With LDA, we obtain for a parallel-stacked WS2-on-MoS2 heterobilayer in the AbA CaC configuration (sites lettered from the bottom, anions in capitals, strained to a common lattice, doped by two symmetric gates, carriers at 300 K, atoms held fixed, steps are vacuum above minus below, each extrapolated to the plane midway between the outermost atoms) (remark: the same calculation in r2SCAN+rVV10 missed its lab check) an electrostatic potential step with 3×10¹³ holes per cm² of 131.9 mV, an electrostatic potential step with 1×10¹³ holes per cm² of 127.5 mV, an electrostatic potential step with 0.3×10¹³ holes per cm² of 125.7 mV, an electrostatic potential step with no carriers of 124.9 mV, an electrostatic potential step with 0.3×10¹³ electrons per cm² of 131.3 mV and an electrostatic potential step with 1×10¹³ electrons per cm² of 144.0 mV.

Calculations on an R-stacked bilayer of trigonal prismatic WS2 with the top-layer anions directly above the bottom-layer metal atoms (sites lettered from the bottom, anions in capitals, doped by two symmetric gates, carriers at 300 K, atoms held fixed, steps are vacuum above minus below, each extrapolated to the plane midway between the outermost atoms) with LDA (remark: the same calculation in r2SCAN+rVV10 missed its lab check) yield an electrostatic potential step with 3×10¹³ holes per cm² of -63.6 mV, an electrostatic potential step with 1×10¹³ holes per cm² of -74.3 mV, an electrostatic potential step with 0.3×10¹³ holes per cm² of -78.5 mV, an electrostatic potential step with no carriers of -80.4 mV, an electrostatic potential step with 0.3×10¹³ electrons per cm² of -74.6 mV and an electrostatic potential step with 1×10¹³ electrons per cm² of -62.8 mV.

Calculations on a 60°-aligned WSe2 (bottom)/MoSe2 (top) heterobilayer with stacking order AbA-CbC (sites lettered from the bottom, anions in capitals, strained to a common lattice, doped by two symmetric gates, carriers at 300 K, atoms held fixed, steps are vacuum above minus below, each extrapolated to the plane midway between the outermost atoms) with LDA (remark: the same calculation in r2SCAN+rVV10 missed its lab check) yield an electrostatic potential step with 3×10¹³ holes per cm² of -90.6 mV, an electrostatic potential step with 1×10¹³ holes per cm² of -60.1 mV, an electrostatic potential step with 0.3×10¹³ holes per cm² of -47.5 mV, an electrostatic potential step with no carriers of -41.5 mV, an electrostatic potential step with 0.3×10¹³ electrons per cm² of -51.7 mV and an electrostatic potential step with 1×10¹³ electrons per cm² of -73.3 mV.

With r²SCAN+rVV10, we obtain for 3R-type bilayer BN with stacking sequence Ab-Bc (sites lettered from the bottom, anions in capitals, doped by two symmetric gates, carriers at 300 K, atoms held fixed, steps are vacuum above minus below, each extrapolated to the plane midway between the outermost atoms) (remark: this method missed its lab check) an electrostatic potential step with 3×10¹³ holes per cm² of 20.0 mV, an electrostatic potential step with 1×10¹³ holes per cm² of 55.1 mV, an electrostatic potential step with 0.3×10¹³ holes per cm² of 91.4 mV and an electrostatic potential step with no carriers of 115.1 mV.

Calculations on AbBcA BaCcB-stacked bilayer In2S3 (α-In2Se3 structure) with the tetrahedral sides facing outward (sites lettered from the bottom, anions in capitals, doped by two symmetric gates, carriers at 300 K, atoms held fixed, steps are vacuum above minus below, each extrapolated to the plane midway between the outermost atoms) with LDA (remark: the same calculation in r2SCAN+rVV10 missed its lab check) yield an electrostatic potential step with 3×10¹³ holes per cm² of 15.0 mV, an electrostatic potential step with 1×10¹³ holes per cm² of 16.8 mV, an electrostatic potential step with 0.3×10¹³ holes per cm² of 17.5 mV, an electrostatic potential step with no carriers of 17.8 mV, an electrostatic potential step with 0.3×10¹³ electrons per cm² of 16.7 mV and an electrostatic potential step with 1×10¹³ electrons per cm² of 14.6 mV.

With r²SCAN+rVV10, we obtain for a 3-layer stack of MoSe2 in AbA CaC AbA stacking (sites lettered from the bottom, anions in capitals, doped by two symmetric gates, carriers at 300 K, atoms held fixed, steps are vacuum above minus below, each extrapolated to the plane midway between the outermost atoms) (remark: this method missed its lab check) an electrostatic potential step with 3×10¹³ holes per cm² of 0.0 mV, an electrostatic potential step with 1×10¹³ holes per cm² of 0.0 mV, an electrostatic potential step with 0.3×10¹³ holes per cm² of 0.0 mV, an electrostatic potential step with no carriers of 0.0 mV, an electrostatic potential step with 0.3×10¹³ electrons per cm² of 0.0 mV and an electrostatic potential step with 1×10¹³ electrons per cm² of 0.0 mV.

With rev-vdW-DF2, we obtain for a 4-layer stack of H-MoTe2 in AbA BcB CaC AbA stacking (sites lettered from the bottom, anions in capitals, doped by two symmetric gates, carriers at 300 K, atoms held fixed, steps are vacuum above minus below, each extrapolated to the plane midway between the outermost atoms) (remark: the same calculation in r2SCAN+rVV10 missed its lab check) an electrostatic potential step with 3×10¹³ holes per cm² of -31.5 mV, an electrostatic potential step with 1×10¹³ holes per cm² of -90.9 mV, an electrostatic potential step with 0.3×10¹³ holes per cm² of -145.0 mV, an electrostatic potential step with no carriers of -175.9 mV, an electrostatic potential step with 0.3×10¹³ electrons per cm² of -156.6 mV and an electrostatic potential step with 1×10¹³ electrons per cm² of -117.9 mV.